Computed values

At the PBEsol on r2SCAN+rVV10 geometries level, a vacuum-separated Hf₀.₅Zr₀.₅O₂ (-111) slab containing 6 cation layers and constructed from the monoclinic structure (space group P21/c) (Hf and Zr in alternate planes, bare, doped with 1 Ta for Hf and 1 N for O per 44 Å² cell, dopants in the middle layers) (remark: not checked against measurements) shows a solution energy, taking up monoclinic TaON and giving off monoclinic HfO₂ of 0.484 eV per Ta and an absolute difference in vacuum-level step between the doped and undoped films of 0.14 eV.